DFT results

| formula | symmetry | case | method | remark | result |
|---|---|---|---|---|---|
| copper (Cu) | Fm-3m | (111) cleavage through a layer of substitutional As on Cu sites, Γ_As = 4.52 nm⁻² (1 per 4 primitive 2D cells), cell charge q = 0, cleaved between atomic planes spaced by 2.06 Å | DFT (r2SCAN) | this method missed its lab check | change in relaxed work of separation per As atom (bulk-to-surface segregation energy, negative if embrittling) -1.27 eV; relative shift of the relaxed separation work from the pure-crystal value -29.3 % |
| RhAl(001)/PbTiO3(001)/RhAl(001) capacitor (P4mm film, Rh-terminated electrodes) under short-circuit boundary conditions | - | t_FE = 17 cation layers, TiO2-terminated, RhAl (CsCl type) strained to the FE lattice, sharp interfaces, single domain | TASK on r2SCAN+rVV10 geometries | the same calculation in HSE06 missed its lab check; the electrode is strained by up to 7.8%; carriers spilled into the film in r2SCAN+rVV10, so barriers and fields reflect a pinned band edge, not the interface | E_C − E_F at the interface that the polarisation points away from 0.98 eV; electron barrier height for polarization directed toward the interface -0.32 eV; φ_Bp at the interface where P points from the electrode into the film 1.53 eV; hole injection barrier at the electrode to which the polarization points 2.83 eV |
| Pca2₁ Hf0.5Zr0.5O2 with 6.25% Ti on the cation sites | - | (001) film, +1% biaxial strain, Hf15Zr15Ti2O64 SQS cell, homogeneous polarization switching with polar and spacer layers interchanged | r2SCAN+rVV10 | - | mean distance moved by the anions relative to the cations 0.528 Å; average effective charge carried by an anion during switching -1.92 e |
| B1-phase Al0.83Sc0.17N with In occupying 2.08% of cation sites | - | cell and ions relaxed to zero stress, single Al39Sc8InN48 SQS cell | DFT-LDA | not checked against measurements | lattice parameter a 4.113 Å |
| pristine GaAs(110) | - | Cl atom (bonded to Mo; one of 2 alike) of intact adsorbed MoO2Cl2, coverage 0.74 × 10¹⁴ cm⁻² | PBEsol ΔSCF on r2SCAN+rVV10 geometries | its lab check passed, but had no case like this; less sure, as electrons probably drifted into a level that the hole pulls down | Cl 2p3/2 XPS binding energy referred to the vacuum level of the surface before adsorption and calibrated to a single measured peak 203.27 eV |
| surface reaction Al(CH3)2(ads) + TaCl5(ads) → Al(CH3)2Cl(ads) + TaCl4(ads) on Al-terminated Al3Ta(110) | - | - | rev-vdW-DF2 | - | length of the breaking Ta-Cl bond in the transition state 3.09 Å; aluminum-chlorine distance in the activated complex (bond being formed) 2.97 Å; imaginary frequency of the transition state (magnitude, rigid slab) 55 cm^-1; net Bader charge on the adsorbate in the activated complex -2.05 e; ZPE difference between transition state and initial state -0.01 eV |
| elemental silicon (Si) | Fd-3m | (111) cleavage through a layer of substitutional Sb on Si sites, Γ_Sb = 1.95 nm⁻² (1 per 4 primitive 2D cells), cell charge q = 0, cleaved between atomic planes spaced by 2.36 Å | DFT (r2SCAN) | - | unrelaxed E_sep (opening δ = 2.2 Å) 2.567 J/m²; energy per unit area to pull the two halves far apart without relaxation 2.682 J/m² |
| the aqueous cleavage of the Si-O bond of Si(OSiH3)3-OH (a cluster model of SiO2) by HCl | - | 3 further explicit waters, etchant at 1 mol/L, its parts already together, direct path with no adduct | LC-ωPBE-D3(BJ)/SMD//B3LYP-D4 | this method missed its lab check | largest free energy barrier at 25 °C measured from the reactants or any preceding minimum 79.4 kJ mol⁻¹; per-bond log10 TST rate (rate in s⁻¹) for 1 M preassociated etchant at T = 25 °C -1.1 |